{"formula": "K5H3F2", "sg": "C2/m", "xc": "PBEsol+D3", "volume [Å³ per atom]": 20}
{"formula": "Ag4SiSe4", "sg": "Cm", "xc": "PBEsol", "calculated band gap [eV]": 0.2}
{"formula": "Zr5Te4", "sg": "I4/m, #87", "case": "(101) slab, 10.8 Å thick", "xc": "r²SCAN", "surface energy [J/m²]": 1.2}
{"formula": "YAgSnTe3", "sg": "P21/m, #11", "case": "(110) slab, 7.6 Å thick", "xc": "r²SCAN", "surface energy [J/m²]": 0.3}
{"formula": "cassiterite (tin dioxide)", "case": "Mo_Sn, substitution level 1/8", "xc": "PBEsol", "substitution energy [eV]": 0.1}
{"formula": "Zr2BN", "sg": "Cmcm, #63", "case": "(100) slab, 8.3 Å thick", "xc": "MACE-MPA-0 (machine-learned potential)", "surface energy [J/m²]": 2.5}
{"formula": "LaY3Hf2Zr2O14", "sg": "C2/m, #12", "xc": "PBE0", "remark": "doubtful: it includes the strain energy of another functional's geometry", "energy of mixing from LaY3Hf4O14 and LaY3Zr4O14 in the R-3m structure [meV/atom]": -0.065}
{"formula": "Zr3NbAl2C2", "sg": "P3m1", "case": "(11-20) surface, 6.5 Å film", "xc": "HSE06", "work function [eV]": 3.0}